reaction of H3PO4 with Ga(OH)2(H2O)–SbH2 (model compound for GaSb) that cleaves the Ga–Sb linkage in aqueous solution, plus 3 explicit H2O, etchant conc. 1 M, route beginning with attachment of the incoming group to the metal
functional: ωB97M-V/C-PCM//B3LYP-D4
remark: this method missed its lab check; includes the metal's uptake of water; the metal may hold too few waters
G(reactant complex) − G(separated reactants) at 25 °C: -25.5 kJ mol⁻¹
ΔG_TS1 relative to the sum of the isolated reactants (Ga–O bond making, T = 25 °C): 3.7 kJ mol⁻¹
Gibbs free energy at 25 °C of intermediate Int1 (after the metal binds a new ligand other than water, before bond cleavage) referenced to the infinitely separated reactants: -35.6 kJ mol⁻¹
Gibbs energy ΔG at 25 °C of transition state 2 (2 hydrogen transfers) referenced to infinitely separated reactants: 64.4 kJ mol⁻¹
free energy of intermediate 2, with the bond unbroken and a new non-aqua ligand on the metal centre, relative to the isolated reactants at 25 °C: 32.1 kJ mol⁻¹
free energy of the third transition state (Ga-Sb bond breaking) with respect to the isolated reactants at 25 °C: 39.1 kJ mol⁻¹

aqueous cleavage of the Si-O bond of Si(OSiH3)2(CH3)-OSiH3 (a cluster model of a low-k organosilicate) by HO2⁻ (keeping its O-O bond), associative pathway, 3 additional explicit waters, etchant concentration 1 mol/L
functional: PBE0-D3(BJ)/SMD//B3LYP-D4
remark: this method missed its lab check
G(reactant complex) − G(separated reactants) at 25 °C: 29.2 kJ mol⁻¹
ΔG_TS1 relative to the sum of the isolated reactants (Si–O bond making, T = 25 °C): 51.8 kJ mol⁻¹
ΔG of the adduct intermediate with respect to the separate reactants at 25 °C: 30.2 kJ mol⁻¹
relative free energy of TS2 at 25 °C (Si-O cleavage, separated reactants taken as zero): 61.0 kJ mol⁻¹
relative Gibbs energy of the post-reaction complex (25 °C, separated reactants as zero): 20.9 kJ mol⁻¹

aqueous cleavage of the Hf-N bond of Hf(NH2)3-NHHf(NH2)3 (a cluster model of a nitrogen-rich nitride of Hf) by acid hydrolysis with H3O⁺, 3 extra explicit H2O, [etchant] = 1 M, hydrolysis pathway
functional: PBE0-D3(BJ)/SMD//B3LYP-D4
remark: this method missed its lab check; includes the metal's uptake of water; the metal may hold too few waters; forms with a further bridge, which can be much lower, were left out
G(reactant complex) − G(separated reactants) at 25 °C: -459.6 kJ mol⁻¹
Gibbs free energy of activation for Hf–N bond cleavage at 25 °C relative to the separated reactants: -429.3 kJ mol⁻¹
relative Gibbs energy of the post-reaction complex (25 °C, separated reactants as zero): -447.8 kJ mol⁻¹

aqueous cleavage of the Si-F bond of Si(OSiH3)2(OH)-F (a cluster model of fluorinated SiO2) by OH⁻, associative pathway, 3 additional explicit waters, etchant concentration 1 mol/L
functional: ωB97M-V/SMD//B3LYP-D4
remark: this method missed its lab check
G(reactant complex) − G(separated reactants) at 25 °C: -29.0 kJ mol⁻¹
relative Gibbs free energy of TS1 (Si-O bond forming and 2 H transfers, 25 °C, separated reactants set to zero): 32.3 kJ mol⁻¹
ΔG of the adduct intermediate with respect to the separate reactants at 25 °C: -26.6 kJ mol⁻¹
relative free energy of TS2 at 25 °C (Si-F cleavage, separated reactants taken as zero): -18.4 kJ mol⁻¹
relative Gibbs energy of the post-reaction complex (25 °C, separated reactants as zero): -34.0 kJ mol⁻¹

oxidation of the Si–Si bond in the silicon cluster model SiH2(OH)-SiH2SiH3 by HO2⁻ in aqueous solution, stepwise oxidative pathway, 1 M etchant, 3 added explicit waters
functional: PBE0-D3(BJ)/SMD//B3LYP-D4
remark: this method missed its lab check
G(reactant complex) − G(separated reactants) at 25 °C: -10.9 kJ mol⁻¹
ΔG_TS1 relative to the sum of the isolated reactants (Si–O bond making, T = 25 °C): 21.1 kJ mol⁻¹
ΔG of the adduct intermediate with respect to the separate reactants at 25 °C: 1.0 kJ mol⁻¹
TS2 free energy relative to the sum of the isolated reactants (Si-O forms as Si-Si and O-O break with H transfer, T = 25 °C): 8.5 kJ mol⁻¹
relative Gibbs energy of the post-reaction complex (25 °C, separated reactants as zero): -511.4 kJ mol⁻¹

aqueous oxidation of the Si-C bond of Si(OH)3-CH3 (a cluster model of a low-k organosilicate) by peracetic acid, stepwise oxidative pathway, 1 M etchant, 3 added explicit waters
functional: PBE0-D3(BJ)/SMD//B3LYP-D4
remark: this method missed its lab check
G(reactant complex) − G(separated reactants) at 25 °C: 12.0 kJ mol⁻¹
ΔG_TS1 relative to the sum of the isolated reactants (Si–O bond making, T = 25 °C): 96.7 kJ mol⁻¹
ΔG of the adduct intermediate with respect to the separate reactants at 25 °C: 87.2 kJ mol⁻¹
Gibbs energy of the second transition state relative to the separated reactants (C-O forms, Si-C breaks, O-O breaks and H transfer, 25 °C): 136.6 kJ/mol
relative Gibbs energy of the post-reaction complex (25 °C, separated reactants as zero): -319.5 kJ mol⁻¹

reaction of HF with In(OH)2(H2O)–PH2 (model compound for InP) that cleaves the In–P linkage in aqueous solution, plus 3 explicit H2O, etchant conc. 1 M, route beginning with attachment of the incoming group to the metal
functional: DLPNO-CCSD(T)/CBS//B3LYP-D4 plus ωB97M-V/SMD solvation
remark: this method missed its lab check; includes the metal's uptake of water; the metal may hold too few waters
G(reactant complex) − G(separated reactants) at 25 °C: -9.9 kJ mol⁻¹
Gibbs free energy of the first transition state (H transfer) relative to the separated reactants at 25 °C: 57.5 kJ mol⁻¹
Gibbs energy of the first intermediate relative to the separated reactants (with the bond whole and no new group other than water on the metal, 25 °C): 16.4 kJ/mol
free energy of intermediate 2, with the bond unbroken and a new non-aqua ligand on the metal centre, relative to the isolated reactants at 25 °C: 4.4 kJ mol⁻¹
free energy of the third transition state (In-P bond breaking) with respect to the isolated reactants at 25 °C: 11.5 kJ mol⁻¹
relative Gibbs energy of the post-reaction complex (25 °C, separated reactants as zero): 0.8 kJ mol⁻¹

the aqueous cleavage of the B-O bond of B(OH)2-OSi(OH)3 (a cluster model of borosilicate glass) by HO2⁻ (keeping its O-O bond), 3 further explicit waters, etchant at 1 mol/L, associative path
functional: ωB97M-V/SMD//B3LYP-D4
remark: this method missed its lab check
G(reactant complex) − G(separated reactants) at 25 °C: -12.9 kJ mol⁻¹
ΔG_TS1 relative to the sum of the isolated reactants (B–O bond making, T = 25 °C): 7.5 kJ mol⁻¹
ΔG of the adduct intermediate with respect to the separate reactants at 25 °C: -36.5 kJ mol⁻¹
relative free energy of TS2 at 25 °C (B-O cleavage, separated reactants taken as zero): 13.1 kJ mol⁻¹
relative Gibbs energy of the post-reaction complex (25 °C, separated reactants as zero): -2.6 kJ mol⁻¹

HF2⁻-mediated Si–N bond scission in the SiCN model cluster Si(OH)3-NHCH3 in water, associative pathway, 3 additional explicit waters, etchant concentration 1 mol/L
functional: ωB97M-V/SMD//B3LYP-D4
remark: this method missed its lab check
G(reactant complex) − G(separated reactants) at 25 °C: -0.2 kJ mol⁻¹
ΔG_TS1 relative to the sum of the isolated reactants (Si–F bond making, T = 25 °C): 21.8 kJ mol⁻¹
ΔG of the adduct intermediate with respect to the separate reactants at 25 °C: -35.8 kJ mol⁻¹
relative free energy of TS2 at 25 °C (Si-N cleavage, separated reactants taken as zero): -24.0 kJ mol⁻¹
relative Gibbs energy of the post-reaction complex (25 °C, separated reactants as zero): -52.6 kJ mol⁻¹

the aqueous cleavage of the Si-O bond of SiF-O at a corner of the cage Si4O6, whose other corners bear H (a cluster model of SiO2) by acid hydrolysis with H3O⁺, 3 further explicit waters, etchant at 1 mol/L, associative path
functional: ωB97M-V/C-PCM//B3LYP-D4
remark: this method missed its lab check; probably too high, as the hydronium must stay beside the bond
G(reactant complex) − G(separated reactants) at 25 °C: 40.0 kJ mol⁻¹
relative Gibbs energy of TS1 (Si-O bond forming and H transfer, 25 °C, separated reactants taken as zero): 69.0 kJ mol⁻¹
Gibbs energy change from the separated reactants to the first intermediate (adduct) at 25 °C: 69.0 kJ mol⁻¹
free energy of the Si–O bond-forming/H-transfer transition state TS2 at 25 °C relative to the reactants at infinite separation: 72.4 kJ mol⁻¹
ΔG of the second intermediate vs. separated reactants (adduct, 25 °C): 64.9 kJ mol⁻¹
free energy of the H-transfer transition state TS3 relative to the isolated reactants at 25 °C: 64.2 kJ mol⁻¹

aqueous cleavage of the Si-H bond of Si(SiH3)(NH2)(OH)-H (a cluster model of silicon with nitrogen) by HF2⁻, associative pathway, 3 additional explicit waters, etchant concentration 1 mol/L
functional: ωB97M-V/SMD//B3LYP-D4
remark: this method missed its lab check
G(reactant complex) − G(separated reactants) at 25 °C: 27.6 kJ mol⁻¹
ΔG_TS1 relative to the sum of the isolated reactants (Si–F bond making, T = 25 °C): 35.4 kJ mol⁻¹
Gibbs energy change from the separated reactants to the first intermediate (adduct) at 25 °C: -26.0 kJ mol⁻¹
free energy of the Si–O bond-forming/H-transfer transition state TS2 at 25 °C relative to the reactants at infinite separation: 48.2 kJ mol⁻¹
ΔG of the second intermediate vs. separated reactants (adduct, 25 °C): 11.5 kJ mol⁻¹
Gibbs energy of the third transition state relative to the separated reactants (Si-H breaks and H transfer, 25 °C): 41.0 kJ/mol

aqueous-phase scission of the Si-C linkage by HF in the Si(CH3)2(OH)-CH3 cluster representing a low-κ SiCOH dielectric, 3 additional explicit water molecules, 1 M etchant, dissociative pathway
functional: PBE0-D3(BJ)/SMD//B3LYP-D4
remark: this method missed its lab check
G(reactant complex) − G(separated reactants) at 25 °C: 17.1 kJ mol⁻¹
Gibbs energy of the first transition state relative to the separated reactants (Si-C breaks and H transfer, 25 °C): 152.9 kJ/mol
free-energy change at 25 °C from the separated reactants to the intermediate with the bond broken and the site left vacant: 116.5 kJ mol⁻¹
relative free energy of TS2 at 25 °C (Si-F bond formation, separated reactants taken as zero): 144.6 kJ mol⁻¹
relative Gibbs energy of the post-reaction complex (25 °C, separated reactants as zero): -92.7 kJ mol⁻¹

aqueous cleavage of the Sn-O bond of Sn(CH3)(OH)2-OSn(OH)2CH3 (a cluster model of a tin-oxo resist) by acetic acid, plus 3 explicit H2O, etchant conc. 1 M, route beginning with attachment of the incoming group to the metal
functional: PBE0-D3(BJ)/SMD//B3LYP-D4
remark: this method missed its lab check; includes the metal's uptake of water; the metal may hold too few waters; forms with a further bridge, which can be much lower, were left out
G(reactant complex) − G(separated reactants) at 25 °C: -8.1 kJ mol⁻¹
relative free energy of the pre-cleavage intermediate carrying a new non-aqua ligand on the metal (25 °C, sum of isolated reactants set to zero): -23.5 kJ mol⁻¹
relative Gibbs energy of the post-reaction complex (25 °C, separated reactants as zero): -9.4 kJ mol⁻¹

aqueous-phase peracetic acid oxidation of the Si-Ge bond in a Si(OH)3-GeH3 cluster representing SiGe, stepwise oxidative pathway, 1 M etchant, 3 added explicit waters
functional: PBE0-D3(BJ)/SMD//B3LYP-D4
remark: this method missed its lab check
G(reactant complex) − G(separated reactants) at 25 °C: 17.6 kJ mol⁻¹
relative Gibbs energy of TS1 (Si-O bond forming and H transfer, 25 °C, separated reactants taken as zero): 82.2 kJ mol⁻¹
Gibbs energy change from the separated reactants to the first intermediate (adduct) at 25 °C: 60.6 kJ mol⁻¹
ΔG of the second intermediate vs. separated reactants (adduct, 25 °C): 45.4 kJ mol⁻¹
Gibbs energy of the third transition state relative to the separated reactants (Ge-O forms, Si-Ge breaks, O-O breaks and H transfer, 25 °C): 60.4 kJ/mol
relative Gibbs energy of the post-reaction complex (25 °C, separated reactants as zero): -448.9 kJ mol⁻¹

HF2⁻-mediated Si–O bond scission in the SiO2 model cluster Si(OH)3-OSiH3 in water, associative pathway, 2 additional explicit waters, etchant concentration 1 mol/L
functional: PBE0-D3(BJ)/SMD//B3LYP-D4
remark: this method missed its lab check
G(reactant complex) − G(separated reactants) at 25 °C: -3.1 kJ mol⁻¹
ΔG_TS1 relative to the sum of the isolated reactants (Si–F bond making, T = 25 °C): 44.9 kJ mol⁻¹
Gibbs energy change from the separated reactants to the first intermediate (adduct) at 25 °C: 29.7 kJ mol⁻¹
Gibbs energy ΔG of transition state 2 (transfer of hydrogen) relative to the infinitely separated reactants at 25 °C: 39.4 kJ mol⁻¹
ΔG of the second intermediate vs. separated reactants (adduct, 25 °C): 38.8 kJ mol⁻¹
free energy of the third transition state (Si-O bond breaking) with respect to the isolated reactants at 25 °C: 46.3 kJ mol⁻¹

the aqueous cleavage of the Si-C bond of Si(CH2SiH3)2(OH)-CH2SiH3 (a cluster model of SiC or SiCO) by water, 3 further explicit waters, in pure water, direct path with no adduct
functional: ωB97M-V/C-PCM//B3LYP-D4
remark: this method missed its lab check
G(reactant complex) − G(separated reactants) at 25 °C: 15.7 kJ mol⁻¹
Gibbs energy of the transition state relative to the separated reactants (Si-O forms, Si-C breaks and H transfer, 25 °C): 187.0 kJ/mol
relative Gibbs energy of the post-reaction complex (25 °C, separated reactants as zero): -74.2 kJ mol⁻¹

cleavage of the Si–Si bond in the Si cluster model SiH2(OH)-SiH3 by aqueous OH⁻, associative pathway, 3 additional explicit waters, etchant concentration 1 mol/L
functional: ωB97M-V/C-PCM//B3LYP-D4
remark: this method missed its lab check
G(reactant complex) − G(separated reactants) at 25 °C: -14.4 kJ mol⁻¹
ΔG_TS1 relative to the sum of the isolated reactants (Si–O bond making, T = 25 °C): 33.4 kJ mol⁻¹
Gibbs energy change from the separated reactants to the first intermediate (adduct) at 25 °C: 6.7 kJ mol⁻¹
free energy of the second transition state (Si–Si bond breaking) with respect to the isolated reactants at 25 °C: 7.9 kJ mol⁻¹
Gibbs energy of the 2nd intermediate with respect to the infinitely separated reactants at 25 °C (bond ruptured, new group attached to the centre): -23.7 kJ mol⁻¹
free energy of the H-transfer transition state TS3 relative to the isolated reactants at 25 °C: -19.5 kJ mol⁻¹

H3O⁺-assisted cleavage of the Si–N bond of Si(NH2)2F-NH2 (a Si3N4 model cluster) by HF in water, with 3 extra water molecules treated explicitly, 1 mol L⁻¹ preassembled etchant, via an associative pathway
functional: r2SCAN-D4/SMD//B3LYP-D4
remark: this method missed its lab check
G(reactant complex) − G(separated reactants) at 25 °C: -20.7 kJ mol⁻¹
relative Gibbs free energy of TS1 (Si-F bond forming and 3 H transfers, 25 °C, separated reactants set to zero): -11.4 kJ mol⁻¹
Gibbs energy change from the separated reactants to the first intermediate (adduct) at 25 °C: -111.8 kJ mol⁻¹
ΔG of the second intermediate vs. separated reactants (adduct, 25 °C): -110.5 kJ mol⁻¹
relative free energy of TS2 at 25 °C (Si-O bond formation, separated reactants taken as zero): -81.5 kJ mol⁻¹
free energy of adduct intermediate IM3 with respect to the isolated reactants at 25 °C: -117.0 kJ mol⁻¹

splitting of the Si–N linkage of Si(OSiH3)3-NHSiH3 (a molecular model of silicon oxynitride) by the F⁻ anion in aqueous media, associative pathway, 3 additional explicit waters, etchant concentration 1 mol/L
functional: ωB97M-V/SMD//B3LYP-D4
remark: this method missed its lab check
G(reactant complex) − G(separated reactants) at 25 °C: 28.1 kJ mol⁻¹
relative Gibbs energy of TS1 (Si-O bond forming and H transfer, 25 °C, separated reactants taken as zero): 74.3 kJ mol⁻¹
Gibbs energy change from the separated reactants to the first intermediate (adduct) at 25 °C: 62.2 kJ mol⁻¹
Gibbs energy ΔG at 25 °C of transition state 2 (2 hydrogen transfers) referenced to infinitely separated reactants: 83.8 kJ mol⁻¹
ΔG of the second intermediate vs. separated reactants (adduct, 25 °C): 30.7 kJ mol⁻¹
relative Gibbs energy of the third transition state (Si-F bond formation, 25 °C, separated reactants = 0): 64.5 kJ mol⁻¹

Ge-H bond cleavage in Ge(SiH3)2F-H (a cluster model of SiGe) by F⁻ in aqueous solution, associative pathway, 3 additional explicit waters, etchant concentration 1 mol/L
functional: ωB97M-V/SMD//B3LYP-D4
remark: this method missed its lab check
G(reactant complex) − G(separated reactants) at 25 °C: 27.1 kJ mol⁻¹
relative Gibbs free energy of TS1 (Ge-O bond forming and 2 H transfers, 25 °C, separated reactants set to zero): 65.6 kJ mol⁻¹
ΔG of the adduct intermediate with respect to the separate reactants at 25 °C: 38.0 kJ mol⁻¹
Gibbs energy of the second transition state relative to the separated reactants (Ge-F forms, Ge-H breaks and 2 H transfers, 25 °C): 153.4 kJ/mol
relative Gibbs energy of the post-reaction complex (25 °C, separated reactants as zero): 1.8 kJ mol⁻¹

reaction in water of the HF2⁻ anion with the silicon nitride model compound Si(NH2)2F-NH2 to break the Si–N bond, associative pathway, 3 additional explicit waters, etchant concentration 1 mol/L
functional: ωB97M-V/C-PCM//B3LYP-D4
remark: this method missed its lab check
G(reactant complex) − G(separated reactants) at 25 °C: 43.4 kJ mol⁻¹
ΔG_TS1 relative to the sum of the isolated reactants (Si–F bond making, T = 25 °C): 53.1 kJ mol⁻¹
Gibbs energy change from the separated reactants to the first intermediate (adduct) at 25 °C: -17.6 kJ mol⁻¹
ΔG of the second intermediate vs. separated reactants (adduct, 25 °C): -18.4 kJ mol⁻¹
relative free energy of TS2 at 25 °C (Si-N cleavage, separated reactants taken as zero): -1.0 kJ mol⁻¹
relative Gibbs energy of the post-reaction complex (25 °C, separated reactants as zero): -59.5 kJ mol⁻¹

the aqueous cleavage of the Ge-Ge bond of Ge(GeH3)2(OH)-GeH3 (a cluster model of germanium) by F⁻, 3 further explicit waters, etchant at 1 mol/L, direct path with no adduct
functional: ωB97M-V/C-PCM//B3LYP-D4
remark: this method missed its lab check
G(reactant complex) − G(separated reactants) at 25 °C: 28.9 kJ mol⁻¹
ΔG(INT) relative to isolated reactants (bond cleaved, new group on central atom, T = 25 °C): 98.7 kJ mol⁻¹
Gibbs energy ΔG of transition state 2 (transfer of hydrogen) relative to the infinitely separated reactants at 25 °C: 123.1 kJ mol⁻¹
relative Gibbs energy of the post-reaction complex (25 °C, separated reactants as zero): 56.1 kJ mol⁻¹

the aqueous oxidation of the Ge-Ge bond of Ge(GeH3)(OH)2-GeH3 (a cluster model of germanium) by Cl2, 3 further explicit waters, etchant at 1 mol/L, one-step oxidation
functional: ωB97M-V/SMD//B3LYP-D4
remark: this method missed its lab check
G(reactant complex) − G(separated reactants) at 25 °C: 17.5 kJ mol⁻¹
Gibbs energy of the transition state relative to the separated reactants (2 Ge-Cl bonds form, Ge-Ge breaks and Cl-Cl breaks, 25 °C): 86.0 kJ/mol
relative Gibbs energy of the post-reaction complex (25 °C, separated reactants as zero): -292.5 kJ mol⁻¹

oxidative attack of aqueous HO2⁻ on the Ge–H bond of GeF3-H, stepwise oxidative pathway, 1 M etchant, 3 added explicit waters
functional: PBE0-D3(BJ)/SMD//B3LYP-D4
remark: this method missed its lab check
G(reactant complex) − G(separated reactants) at 25 °C: 31.3 kJ mol⁻¹
Gibbs energy change from the separated reactants to the first intermediate (adduct) at 25 °C: -1.2 kJ mol⁻¹
Gibbs energy ΔG at 25 °C of transition state 2 (4 hydrogen transfers) referenced to infinitely separated reactants: 2.4 kJ mol⁻¹
ΔG of the second intermediate vs. separated reactants (adduct, 25 °C): -59.1 kJ mol⁻¹
relative Gibbs energy of the third transition state (Ge-O bond formation, 25 °C, separated reactants = 0): -44.9 kJ mol⁻¹
free energy of adduct intermediate IM3 with respect to the isolated reactants at 25 °C: -47.7 kJ mol⁻¹

the aqueous oxidation of the Si-Ge bond of SiH(SiH3)2-GeH3 (a cluster model of SiGe) by H2O2, 3 further explicit waters, etchant at 1 mol/L, multistep oxidation
functional: ωB97M-V/C-PCM//B3LYP-D4
remark: this method missed its lab check
G(reactant complex) − G(separated reactants) at 25 °C: 44.9 kJ mol⁻¹
ΔG of the adduct intermediate with respect to the separate reactants at 25 °C: 112.6 kJ mol⁻¹
Gibbs energy of the second transition state relative to the separated reactants (Ge-O forms, Si-Ge breaks, O-O breaks and 2 H transfers, 25 °C): 144.6 kJ/mol
relative Gibbs energy of the post-reaction complex (25 °C, separated reactants as zero): -371.4 kJ mol⁻¹

aqueous oxidation of the Si-H bond of Si(OSiH3)(SiH3)(OH)-H (a cluster model of silicon with oxygen) by peracetic acid, stepwise oxidative pathway, 1 M etchant, 3 added explicit waters
functional: r2SCAN-D4/SMD//B3LYP-D4
remark: this method missed its lab check
G(reactant complex) − G(separated reactants) at 25 °C: 15.2 kJ mol⁻¹
relative Gibbs free energy of TS1 (Si-O bond forming and 2 H transfers, 25 °C, separated reactants set to zero): 47.9 kJ mol⁻¹
ΔG of the adduct intermediate with respect to the separate reactants at 25 °C: 44.9 kJ mol⁻¹
second transition-state free energy at 25 °C for oxygen–hydrogen bond formation with hydrogen transfer and cleavage of the Si–H and O–O bonds, referenced to infinitely separated reactants: 49.2 kJ mol⁻¹
relative Gibbs energy of the post-reaction complex (25 °C, separated reactants as zero): -435.0 kJ mol⁻¹

the aqueous cleavage of the Si-N bond of Si(NH2)3-NHBH2 (a cluster model of SiBN) by HF with H3O⁺, 3 further explicit waters, etchant at 1 mol/L, its parts already together, associative path
functional: PBE0-D3(BJ)/SMD//B3LYP-D4
remark: this method missed its lab check
G(reactant complex) − G(separated reactants) at 25 °C: -33.9 kJ mol⁻¹
ΔG_TS1 relative to the sum of the isolated reactants (Si–O bond making, T = 25 °C): -21.8 kJ mol⁻¹
Gibbs energy change from the separated reactants to the first intermediate (adduct) at 25 °C: -46.0 kJ mol⁻¹
ΔG of the second intermediate vs. separated reactants (adduct, 25 °C): -95.1 kJ mol⁻¹
ΔG(separated reactants → TS3) at 25 °C with 2 H transfers in TS3: -77.4 kJ mol⁻¹
free energy of adduct intermediate IM3 with respect to the isolated reactants at 25 °C: -93.2 kJ mol⁻¹

aqueous oxidation of the Si-H bond of Si(NH2)3-H (a cluster model of hydrogen-rich nitride or polysilazane) by H2O2, stepwise oxidative pathway, 1 M etchant, 3 added explicit waters
functional: LC-ωPBE-D3(BJ)/SMD//B3LYP-D4
remark: this method missed its lab check
G(reactant complex) − G(separated reactants) at 25 °C: 11.8 kJ mol⁻¹
Gibbs energy change from the separated reactants to the first intermediate (adduct) at 25 °C: -12.9 kJ mol⁻¹
Gibbs energy ΔG of transition state 2 (transfer of hydrogen) relative to the infinitely separated reactants at 25 °C: 1.2 kJ mol⁻¹
ΔG of the second intermediate vs. separated reactants (adduct, 25 °C): -4.4 kJ mol⁻¹
relative Gibbs energy of the third transition state (Si-O bond formation, 25 °C, separated reactants = 0): 51.9 kJ mol⁻¹
free energy of adduct intermediate IM3 with respect to the isolated reactants at 25 °C: 46.2 kJ mol⁻¹

aqueous cleavage of the Si-N bond of Si(NHSiH3)3-NH2 (a cluster model of silicon nitride) by H2O2 (keeping its O-O bond), associative pathway, 3 additional explicit waters, etchant concentration 1 mol/L
functional: ωB97M-V/SMD//B3LYP-D4
remark: this method missed its lab check
G(reactant complex) − G(separated reactants) at 25 °C: 24.8 kJ mol⁻¹
ΔG_TS1 relative to the sum of the isolated reactants (Si–O bond making, T = 25 °C): 54.1 kJ mol⁻¹
ΔG of the adduct intermediate with respect to the separate reactants at 25 °C: 13.8 kJ mol⁻¹
relative free energy of TS2 at 25 °C (Si-N cleavage, separated reactants taken as zero): 16.8 kJ mol⁻¹
relative Gibbs energy of the post-reaction complex (25 °C, separated reactants as zero): -20.5 kJ mol⁻¹

the aqueous cleavage of the Si-Si bond of SiH2(OH)-SiH2SiH3 (a cluster model of silicon) by HF, 3 further explicit waters, etchant at 1 mol/L, associative path
functional: ωB97M-V/C-PCM//B3LYP-D4
remark: this method missed its lab check
G(reactant complex) − G(separated reactants) at 25 °C: 23.7 kJ mol⁻¹
relative Gibbs energy of TS1 (Si-F bond forming and H transfer, 25 °C, separated reactants taken as zero): 65.3 kJ mol⁻¹
Gibbs energy change from the separated reactants to the first intermediate (adduct) at 25 °C: 58.4 kJ mol⁻¹
free energy of the second transition state (Si–Si bond breaking) with respect to the isolated reactants at 25 °C: 84.2 kJ mol⁻¹
Gibbs energy of the 2nd intermediate with respect to the infinitely separated reactants at 25 °C (bond ruptured, new group attached to the centre): 71.9 kJ mol⁻¹
relative Gibbs energy of the post-reaction complex (25 °C, separated reactants as zero): -96.3 kJ mol⁻¹

cleavage of the Si–N bond of the silicon nitride cluster model Si(NH2)2(OH)-NH2 by H3PO4 in aqueous solution, associative pathway, 3 additional explicit waters, etchant concentration 1 mol/L
functional: ωB97M-V/C-PCM//B3LYP-D4
remark: this method missed its lab check
G(reactant complex) − G(separated reactants) at 25 °C: -7.6 kJ mol⁻¹
relative Gibbs energy of TS1 (Si-O bond forming and H transfer, 25 °C, separated reactants taken as zero): 6.5 kJ mol⁻¹
Gibbs energy change from the separated reactants to the first intermediate (adduct) at 25 °C: -67.1 kJ mol⁻¹
ΔG of the second intermediate vs. separated reactants (adduct, 25 °C): -67.4 kJ mol⁻¹
relative free energy of TS2 at 25 °C (Si-N cleavage, separated reactants taken as zero): -27.0 kJ mol⁻¹
relative Gibbs energy of the post-reaction complex (25 °C, separated reactants as zero): -66.6 kJ mol⁻¹

F⁻-induced Si–O bond scission in the SiO2 model cluster Si(OSiH3)(OH)2-OH in water, associative pathway, 3 additional explicit waters, etchant concentration 1 mol/L
functional: r2SCAN-D4/SMD//B3LYP-D4
remark: this method missed its lab check
G(reactant complex) − G(separated reactants) at 25 °C: -2.1 kJ mol⁻¹
ΔG_TS1 relative to the sum of the isolated reactants (Si–F bond making, T = 25 °C): 43.5 kJ mol⁻¹
ΔG of the adduct intermediate with respect to the separate reactants at 25 °C: 21.0 kJ mol⁻¹
G_rel of the second TS (Si–O bond rupture with 2 H transfers, 25 °C, isolated reactants = 0): 65.8 kJ mol⁻¹
relative Gibbs energy of the post-reaction complex (25 °C, separated reactants as zero): 14.0 kJ mol⁻¹